We ran r2SCAN on r2SCAN+rVV10 geometries on intact adsorbed dicobalt hexacarbonyl tert-butylacetylene on clean (010) face of orthorhombic NiSi (Pnma, shortest axis b) (coverage 0.44 per nm²) (remark: the thin slab distorts; the surface is metastable, as it has a lower form; partly dissociated, with a bond stretched by over 18%; a bond of the surface opens) and found that its work function with the adsorbate present is 5.03 eV.
We ran r2SCAN-D4//ωB97X-D3(BJ) on the gas-phase ligand exchange InF3 + Si(CH3)3(N(CH3)2) → In(N(CH3)2)F2 + SiF(CH3)3 (remark: not checked against measurements) and found that its activation enthalpy at 298 K relative to the separated reactants on the singlet surface is -67.0 kJ/mol.
We ran r2SCAN+rVV10//rev-vdW-DF2 on SiH2I adsorbed on Ni-terminated δ-Ni2Si(100) (axes b < a < c) precovered with 22.9 Ni per nm² (1.05 nm² cell) (remark: the same calculation in rev-vdW-DF2 missed its lab check on clean surfaces; may include the slab's own magnetism; an adsorbed state may be short-lived) and found that its ΔE_form with SiH4, HI and H2 gases as the energy reference is -3.43 eV.
When V_O–Sc_Zr in m-zirconium(IV) oxide (charge +2, spin 1/2, on the O site with 3 Zr at a mean 2.09 Å, about C1 symmetry, nucleus: Zr with 7 O at 2.04 to 2.28 Å, 4.66 Å from the atom with the most spin) is calculated with hybrid DFT (HSE06) (remark: the isotropic part is numerically unsure by about 3 MHz; the isotropic part lacks core polarization), the a_iso(⁹¹Zr) is -3.21 MHz.
When interfacial Au in the coincidence cell of Cu(111) on Ta-terminated trigonal Ta2N(0001) (substituting on the most open Cu site, one solute atom per 0.72 nm², matched at 13:9 surface cells, rotated by 13.9°, Ta2N strained by -1.2% and -1.2%) is calculated with DFT (r2SCAN) (remark: not checked against measurements; an idealized interface, with no sites tried inside the Ta2N), the energy of the segregated solute minus that of the solute on a substitutional site in bulk Cu is 0.06 eV.
We ran r2SCAN+rVV10 on the reaction As(CH3)3(g) → As(CH3)2* + CH3* (dissociative adsorption; As(CH3)2 goes to the As atom and CH3 to the Al atom) at two bonded surface atoms (bare Al and bare As) on clean AlAs(110) slab (1.36 nm² cell) and found that its vibrational zero-point contribution to the energy barrier from the adsorbed state is -0.11 eV, its zero-point correction to E_TS − E(separated reactants) is -0.04 eV, its ΔZPE of adsorption prior to reaction is 0.06 eV and its ΔZPE of reaction from the separated reactants to the product is -0.02 eV.
When N2H4 adsorbed on Ru(10-15) precovered with 1.2 dmpd per nm² (1.69 nm² cell, dmpd: 2,4-dimethylpentadienyl) is calculated with RPBE//rev-vdW-DF2 (remark: the same calculation in rev-vdW-DF2 missed its lab check on clean surfaces), the E_ads (negative if bound) is -0.82 eV.
When gaseous Zn(OAc) (name: (acetato)zinc) is calculated with G0W0@ωB97X-D3(BJ)//ωB97X-D3(BJ) (remark: not checked against measurements), the binding energy of occupied level 1, counted from the highest, with levels of like energy grouped is 8.2 eV, the binding energy of occupied level 2, counted from the highest, with levels of like energy grouped is 10.6 eV, the binding energy of occupied level 3, counted from the highest, with levels of like energy grouped is 10.9 eV, the binding energy of occupied level 4, counted from the highest, with levels of like energy grouped is 11.2 eV, the binding energy of occupied level 5, counted from the highest, with levels of like energy grouped is 11.9 eV and the binding energy of occupied level 6, counted from the highest, with levels of like energy grouped is 12.4 eV.
We ran r2SCAN molecular dynamics on one impact of a neutral 25 eV Ar atom on monoclinic HfO2(-111) after fluorination to a coverage of 18.3 F/nm² (incident along the normal, on a line that passes 1.88 Å from F 1.8 Å above the top and 1.18 Å from F 1.2 Å above the top, slab at 0 K, depths below the host's highest atom, negative above it) (remark: the total energy wasn't well conserved; one trajectory, not a mean) and found that its change in potential energy ΔU at t = 279.4 fs is 11.00 eV and its change in potential energy ΔU at t = 530.9 fs is 5.84 eV.
We ran r2SCAN+rVV10//rev-vdW-DF2 on SiH3CH3 adsorbed on Si-terminated PtSi(011) (axes b < a < c) precovered with 17.7 Pt per nm² (1.58 nm² cell) (remark: the same calculation in rev-vdW-DF2 missed its lab check on clean surfaces; an adsorbed state may be short-lived; it may split as it lands) and found that its E_ads (negative if bound) is -0.50 eV and its weakening of adsorption relative to the clean surface (positive if weaker) is -0.17 eV.
When the K_Al defect in ScAl in Pm-3m, No. 221 is calculated with DFT (r2SCAN) (remark: not checked against measurements), the defect formation energy of dissolved K, chemical potentials fixed by bulk K and bulk Al is 4.49 eV.
We ran DFT (LDA) on wurtzite GaN with 8.33% Sr and 8.33% Si on the cation sublattice (stress-free, one quasi-random Ga40Sr4Si4N48 cell, uniform polarization reversal through the layered hexagonal structure) (remark: not checked against measurements) and found that its polarisation switching barrier is 437.9 meV per formula unit, its reaction energy of polarization switching, E_final − E_initial, without dopant rearrangement is -0.5 meV per formula unit and its spontaneous polarisation along c, taken as half the switched charge is 133.3 μC/cm².